Q: What does DD-r2SCAN give for a substitutional C impurity at the N site adjacent to a substitutional O impurity at the N site in β-silicon nitride (lowest-energy configuration for each charge state) (remark: not checked against measurements)?
A: The relaxation volume (charge 0) is 2.0 Å³, the slope of the formation energy with tensile biaxial strain in the (001) plane (charge 0) is -21 meV/%, the slope of the formation energy with tensile strain under uniaxial stress along [100] (charge 0, minimum over orientations) is -45 meV/% and the slope of the formation energy with tensile strain under uniaxial stress along [100] (charge 0, maximum over orientations) is 53 meV/%.

Task: estimate the r2SCAN result for a substitutional Rh atom in diamond cubic silicon [Fd-3m] (lowest-energy configuration for each charge state).
Answer: relaxation volume (charge 0) -3.6 Å³, slope of the formation energy with tensile biaxial strain in the (001) plane (charge 0, minimum over orientations) -13 meV/%, slope of the formation energy with tensile biaxial strain in the (001) plane (charge 0, maximum over orientations) 48 meV/%, slope of the formation energy with tensile strain under uniaxial stress along [110] (charge 0, minimum over orientations) -52 meV/% and slope of the formation energy with tensile strain under uniaxial stress along [110] (charge 0, maximum over orientations) 39 meV/%